DFT results

Na2MnSnO4 in P2/m, Al substituting for Mn, 1 in 4 | vdW-DF-cx | density of states within about 0.4 eV of the Fermi energy 0.064 states/eV per atom | electron spin polarization in an energy window around EF -7.64 % | total spin magnetic moment of the cell 14.85 μ_B | largest single-site spin moment (m_max) 4.511 μ_B
LaPdAuSn2 in P-1, neutral Pd-on-Au antisite, 30-atom cell, from the pure elements | HSE (remark: doubtful: it includes the strain energy of another functional's geometry) | formation energy -0.67 eV